Calculated properties

AgInSn2 (110) surface in P4/mmm, 7.0 Å thick film; MS-B86bl (remark: doubtful: it includes the strain energy of another functional's geometry); surface energy: 0.4 J/m²
Cs2CdGeTe4 (100) surface in I-42m, 18.0 Å thick film; WC (remark: doubtful: it includes the strain energy of another functional's geometry); surface energy: 0.2 J/m²
CoPd4Ni3 (11-20) surface in P3m1, 5.3 Å thick film; PET-OMat-S (machine-learned potential); surface energy: 1.7 J/m²
Zn5S2SeTe2 (010) surface in Cm, 4.0 Å thick film; r²SCAN; surface energy: 0.3 J/m²